With BLYP, we obtain for the (110) surface plane of La$_{2}$O [P4/mmm] (10.2 Å film) (remark: doubtful: it includes the strain energy of another functional's geometry) a surface energy of 0.58 J m⁻².
With r2SCAN meta-GGA, we obtain for a (010) film of Sc2PtPdGa4 (about 8 Å thick (on the ordered crystal's own axes), with Sn for the outermost Ga) a vacuum work function of 4.09 eV.
With DFT (PBEsol), we obtain for As at the N position (AsN) (next to 1 Mo and 5 Ta) in Ta$_{3}$MoN$_{4}$ [P2/m] (1 in 16) a density of states within about 0.4 eV of the Fermi energy of 0.355 states/eV per atom.
With r2SCAN+rVV10, we obtain for a neutral Ni antisite on the Sb site (NiSb) (next to 3 Ni and 1 Sb) in Ni$_{3}$AuSb$_{8}$ [R$\bar{3}$] (48-atom cell) a density of states within about 0.4 eV of the Fermi energy of 0.405 states/eV per atom.